At the rev-vdW-DF2 level, KTlO [C2/m] shows an energy of formation of -1.07 eV/atom.
At the r2SCAN level, Sm5MgBi3 [P63/mcm, #193] shows an energy of formation of -0.75 eV/atom.